1. AgGaSiO4 [I212121], at 3 GPa: GLLB-SC hole effective mass (harmonic mean over directions) 1.735 m_e
2. cubic lanthanum aluminate, +2.4% isotropic strain within the (001) plane: PBEsol (remark: doubtful) hole effective mass (harmonic mean over directions) 0.899 m_e
3. ScAlO₃ (scandium aluminate) [Cm, monoclinic]: SCAN (remark: doubtful) hole effective mass (harmonic mean over directions) 3.106 m_e
4. SrPbSnTiO₆ [I4̄, tetragonal], -1.5% isotropic strain within the (100) plane: LDA (remark: doubtful) hole effective mass (harmonic mean over directions) 1.358 m_e
5. Pb₂AsTaO₆ [Amm2, orthorhombic]: PBE hole effective mass (harmonic mean over directions) 0.353 m_e
6. Ba3ZrHf2O9 [P-3m1]: PBEsol (remark: doubtful) hole effective mass (harmonic mean over directions) 1.209 m_e
7. W₂SSe₃ [Pmn2₁, orthorhombic], -2.25% isotropic strain within the (001) plane: GFN1-xTB (tight binding) (remark: doubtful) hole effective mass (harmonic mean over directions) 0.919 m_e
8. Sn₂BiNbO₆ [Amm2, orthorhombic]: mBJ (remark: doubtful) hole effective mass (harmonic mean over directions) 0.951 m_e
9. YSc₂AlN₄ [Cmme, orthorhombic]: PBEsol (remark: doubtful: the gap is so narrow that the bands may be inverted) hole effective mass (harmonic mean over directions) 0.366 m_e
10. BaAg2SnS4 [I222]: WC hole effective mass (harmonic mean over directions) 0.431 m_e
11. CdMgSTe [R3m, rhombohedral]: PBEsol hole effective mass (harmonic mean over directions) 0.253 m_e
12. γ-GaSe [R3m], -2% biaxial strain in the (0001) plane: r²SCAN+D3(BJ) hole effective mass (harmonic mean over directions) 0.349 m_e, strain energy per atom 8.436 meV per atom, ⟨σ∥⟩ (tension positive) -2.763 GPa; vs experimental value: GaSe (phase not stated): hole mass 0.5 m_e (density-of-states, approximate value, p-type, Hall constant)
13. YGaN₂ [R3̄m, rhombohedral]: PBE hole effective mass (harmonic mean over directions) 0.674 m_e
14. GeSi₅N₈ [Pm, monoclinic], +2.4% isotropic strain within the (010) plane: LDA (remark: doubtful) hole effective mass (harmonic mean over directions) 4.707 m_e, strain energy per atom 19.92 meV per atom
15. PbSc₄Te₇ [P3̄m1, trigonal]: rev-vdW-DF2 hole effective mass (harmonic mean over directions) 0.434 m_e
16. Pb₃SSeTe [Cm, monoclinic]: RPBE hole effective mass (harmonic mean over directions) 0.228 m_e
17. GeTe (germanium telluride), nanosheet: rSCAN hole effective mass (harmonic mean over directions) 0.159 m_e
18. cubic SrTiO3 [Pm-3m], -1.2% uniaxial strain along [110]: r²SCAN (remark: doubtful) hole effective mass (harmonic mean over directions) 1.140 m_e
19. γ-Zn3P2O8 [P21/c], -1% uniaxial strain along [010]: LDA hole effective mass (harmonic mean over directions) 1.905 m_e
20. SiF₄ (silicon tetrafluoride) [I4/mmm, tetragonal], under 2 GPa pressure: PBE+D3(BJ) hole effective mass (harmonic mean over directions) 2.289 m_e
21. PbCdSe₂ [R3̄m, rhombohedral]: TPSS hole effective mass (harmonic mean over directions) 0.463 m_e
22. La₂ScAlO₆ [C2/m, monoclinic]: PBEsol hole effective mass (harmonic mean over directions) 1.415 m_e
23. MgZn5O6 [P3m1], on the lattice of CdZn5O6: PBE hole effective mass (harmonic mean over directions) 0.544 m_e
24. Ga₄TeSe₃ [P3m1, trigonal], [112̄0] axis strained uniaxially by +2.4%: PBE+rVV10L (remark: doubtful: the gap is so narrow that the bands may be inverted) hole effective mass (harmonic mean over directions) 0.095 m_e